DFT results

Q: What does rev-vdW-DF2 give for Ni(C2H5)Cl on the Al-terminated (100) surface of NiAl?
A: The shortest adsorbate-to-substrate Ni–Al bond distance is 2.37 Å, the nearest-neighbour distance from adsorbate Ni to surface Ni is 2.72 Å, the shortest adsorbate-to-substrate C–Al bond distance is 2.10 Å, the shortest adsorbate-to-substrate Cl–Al bond distance is 2.29 Å, the d_Ni–C of the adsorbed species is 2.22 Å and the length of the longest C-H bond within the adsorbed species is 1.13 Å.

Task: estimate the rev-vdW-DF2 result for NiI adsorbed on Al-terminated Ni2Al3(10-11).
Answer: shortest adsorbate-to-substrate Ni–Al bond distance 2.36 Å, shortest adsorbate-to-substrate I–Al bond distance 2.81 Å and d_Ni–I of the adsorbed species 2.53 Å